{"compound": "tetragonal VNb3", "space_group": "P4/mmm, no. 123", "method": "PBEsol", "volume [Å³/atom]": 16.4}
{"compound": "tetragonal Rb3Cd2Cl7", "space_group": "I4/mmm, no. 139", "method": "PBEsol", "bulk modulus [GPa]": 25}
{"compound": "MgZn3STeSe2", "space_group": "Pmm2", "method": "PBEsol", "remark": "doubtful", "mean electronic relative permittivity": 6.866, "long-wavelength refractive index (mean over directions)": 2.620}
{"compound": "hexagonal MgTi4AlC2", "space_group": "P-6m2, no. 187", "method": "r2SCAN+SOC", "density of states within about 0.2 eV of the Fermi level [states/eV per atom]": 0.536}
{"compound": "monoclinic In3GaAs3Sb", "space_group": "Pm, no. 6", "system": "+0.75% strain applied along the [001] axis", "method": "PET-OMat-S (machine-learned potential)", "lowest optical phonon at the zone centre (negative if imaginary) [cm⁻¹]": 32.83}
{"compound": "MgHg3ZnTe5", "space_group": "R3m", "system": "+2.4% uniaxial strain along [11-20]", "method": "r²SCAN", "lattice constant a [Å]": 4.563, "lattice constant c [Å]": 55.65, "density [g/cm³]": 6.491, "mean distance to the nearest neighbour [Å]": 2.775, "shortest distance from Hg to its first shell of neighbours [Å]": 2.827, "longest distance from Hg to its first shell of neighbours [Å]": 2.851}
{"compound": "hexagonal VAl2", "space_group": "P6/mmm, no. 191", "method": "LDA", "volume [Å³/atom]": 14.0}
{"compound": "tetragonal ZnTi2Mo", "space_group": "P4/mmm, no. 123", "method": "PET-OMat-S (machine-learned potential)", "bulk modulus [GPa]": 122}
{"compound": "orthorhombic Na2POF5", "space_group": "Imm2, no. 44", "method": "HSE06", "remark": "without LO-TO splitting", "highest zone-center phonon frequency [cm-1]": 1082}
{"compound": "orthorhombic NbMoSi", "space_group": "Ima2, no. 46", "method": "PBEsol", "remark": "without LO-TO splitting", "highest zone-center phonon frequency [cm-1]": 449}
{"compound": "tetragonal BaIn4GeSi2", "space_group": "P4/mmm, no. 123", "method": "HSE06", "formation energy [eV/atom]": -0.02}
{"compound": "YIn2Te2S2", "space_group": "Cm", "method": "r²SCAN", "density [g/cm³]": 5.292, "mean distance to the nearest neighbour [Å]": 2.780, "lattice constant a [Å]": 13.51, "lattice constant b [Å]": 4.101, "lattice constant c [Å]": 7.330, "β of the conventional cell [°]": 99.61}